We ran r2SCAN+rVV10 with HSE06 band edges on Ag on Mo's site in 3R-MoS2 [R3m] and found that its ZPL energy for electron capture by the 0 charge state is 0.85 eV, its E_rel (e⁻ capture at q = 0) is 0.04 eV and its emission FWHM at 300 K for electron capture in charge state 0 is 0.11 eV. We ran r2SCAN with HSE06 band edges on a Fe atom occupying a Ge lattice site in tetragonal germania (remark: this method missed its lab check on levels) and found that its ZPL energy for electron capture by the +1 charge state is 2.97 eV, its E_rel (e⁻ capture at q = +1) is 0.56 eV, its mean phonon energy Eph for capture of an electron by the +1 charge state is 77 meV, its Huang–Rhys factor S (lower bound, electron capture, q = +1) is 7.2, its classical electron capture barrier ΔEb (initial charge +1) is 2.62 eV and its emission FWHM at 300 K for electron capture in charge state +1 is 0.51 eV. When a Mn atom occupying a Ti lattice site in rhombohedral BTO [R3m, rhombohedral] is calculated with hybrid DFT (HSE06) (remark: this method missed its lab check on levels), the zero-phonon line for hole capture in charge state -2 is 2.19 eV, the Franck-Condon shift dFC for capture of a hole by a center of charge -2 is 1.25 eV, the ⟨ħω⟩ (h⁺ capture, initial q = -2) is 66 meV, the Huang–Rhys factor S (lower bound, hole capture, q = -2) is 18.8, the classical hole capture barrier (q = -2) is 0.18 eV and the emission peak energy for radiative hole capture in charge state -2 is 0.94 eV. We ran DD-RSH-CAM on Re on Mg's site in MgZnO2 [Pmc21] (an ordered alloy) and found that its zero-phonon line for hole capture in charge state +2 is 3.25 eV, its Franck-Condon shift dFC for capture of a hole by a center of charge +2 is 1.14 eV, its ⟨ħω⟩ (h⁺ capture, initial q = +2) is 70 meV, its Huang–Rhys factor S (lower bound, hole capture, q = +2) is 16.3, its classical hole capture barrier (q = +2) is 0.97 eV and its emission peak energy for radiative hole capture in charge state +2 is 2.11 eV. We ran r2SCAN with HSE06 band edges on a H atom occupying a P lattice site in ordered In0.25Al0.75P [P-43m, cubic] (atomically ordered alloy) and found that its zero-phonon line for hole capture in charge state +1 is 1.22 eV and its Franck-Condon shift dFC for capture of a hole by a center of charge +1 is 0.90 eV. When Co on Mo's site in 2H-MoTe2 [P63/mmc] is calculated with r2SCAN+rVV10 with HSE06 band edges (remark: this method missed its lab check on levels), the zero-phonon line for hole capture in charge state -1 is 0.81 eV. We ran hybrid DFT (HSE06) on an As atom occupying an Al lattice site in ordered Ga0.75Al0.25P [P-43m, cubic] (atomically ordered alloy) and found that its ZPL energy for electron capture by the +2 charge state is 1.35 eV, its E_rel (e⁻ capture at q = +2) is 0.23 eV, its mean phonon energy Eph for capture of an electron by the +2 charge state is 40 meV, its Huang–Rhys factor S (lower bound, electron capture, q = +2) is 5.7, its classical electron capture barrier ΔEb (initial charge +2) is 1.38 eV and its peak emission energy Eem for electron capture at charge +2 (if radiative) is 1.12 eV. When a Pt atom occupying a B lattice site in c-boron phosphide is calculated with hybrid DFT (HSE06), the ZPL energy for electron capture by the +1 charge state is 1.18 eV, the E_rel (e⁻ capture at q = +1) is 0.12 eV, the mean phonon energy Eph for capture of an electron by the +1 charge state is 61 meV, the Huang–Rhys factor S (lower bound, electron capture, q = +1) is 1.9, the classical electron capture barrier ΔEb (initial charge +1) is 2.39 eV and the peak emission energy Eem for electron capture at charge +1 (if radiative) is 1.06 eV. We ran DD-RSH-CAM on a Sr atom occupying a Zn lattice site in cubic zinc sulphide (remark: not converged with the cell's size) and found that its ZPL energy for electron capture by the +1 charge state is 3.48 eV, its E_rel (e⁻ capture at q = +1) is 0.75 eV, its mean phonon energy Eph for capture of an electron by the +1 charge state is 25 meV, its classical electron capture barrier ΔEb (initial charge +1) is 2.49 eV, its peak emission energy Eem for electron capture at charge +1 (if radiative) is 2.73 eV and its emission FWHM at 300 K for electron capture in charge state +1 is 0.48 eV. We ran DD-RSH-CAM on vanadium (V, which isn't a vacancy) on Dy's site in Dy2O3 [Ia-3] (on the 24d site with 6 O neighbours at a mean 2.28 Å) (remark: this method missed its lab check on levels) and found that its ZPL energy for electron capture by the +1 charge state is 3.70 eV, its E_rel (e⁻ capture at q = +1) is 1.52 eV, its mean phonon energy Eph for capture of an electron by the +1 charge state is 76 meV, its Huang–Rhys factor S (lower bound, electron capture, q = +1) is 20.0, its classical electron capture barrier ΔEb (initial charge +1) is 0.78 eV and its peak emission energy Eem for electron capture at charge +1 (if radiative) is 2.18 eV. When a Cr atom occupying an Al lattice site in ordered Ga0.875Al0.125As [F-43m, cubic] (atomically ordered alloy) is calculated with hybrid DFT (HSE06) (remark: this method missed its lab check on levels), the ZPL energy for electron capture by the 0 charge state is 0.83 eV, the E_rel (e⁻ capture at q = 0) is 0.13 eV, the mean phonon energy Eph for capture of an electron by the 0 charge state is 25 meV, the Huang–Rhys factor S (lower bound, electron capture, q = 0) is 5.1, the classical electron capture barrier ΔEb (initial charge 0) is 0.96 eV and the peak emission energy Eem for electron capture at charge 0 (if radiative) is 0.70 eV. We ran hybrid DFT (HSE06) on a Pd atom occupying an Al lattice site in luzonite Ga0.75Al0.25As (atomically ordered alloy) and found that its ZPL energy for electron capture by the 0 charge state is 0.98 eV.